Calculated properties

* Cd2PI [P3m1], (11-20) surface, 10.9 Å film: PBEsol+D3 ionization potential 5.01 eV